Simulation summary

compound, space group, functional, result, experiment
AgGaTe₂, Amm2, DFT-r2SCAN, D_calc 5.764 g cm⁻³; nearest-neighbor distance averaged over all atoms 2.663 Å; lattice constant a 8.930 Å; unit cell dimension b 8.834 Å; cell parameter along the c axis 12.64 Å; mean distance between the gallium site and the 4 closest atoms 2.704 Å, "AgGaTe2 (chalcopyrite, I-42d): density 6.05 g/cm³ (X-ray)"
Sr4AgAu2Bi, R-3m, DFT-r2SCAN, D_calc 7.057 g cm⁻³; nearest-neighbor distance averaged over all atoms 3.262 Å; lattice constant a 5.389 Å; cell parameter along the c axis 29.79 Å; mean distance between the strontium site and the 14 closest atoms 3.683 Å, -
AgAu₆Fe₂, C2/m, DFT-PBEsol, D_calc 16.23 g cm⁻³; nearest-neighbor distance averaged over all atoms 2.778 Å; lattice constant a 8.850 Å; unit cell dimension b 3.995 Å; cell parameter along the c axis 8.496 Å; conventional unit-cell parameter β 107.3 degrees, -
Ge2Sn7C3, Cm, DFT-r2SCAN, D_calc 6.283 g cm⁻³; nearest-neighbor distance averaged over all atoms 2.297 Å; lattice constant a 19.96 Å; unit cell dimension b 3.414 Å; cell parameter along the c axis 8.729 Å; conventional unit-cell parameter β 115.9 degrees, -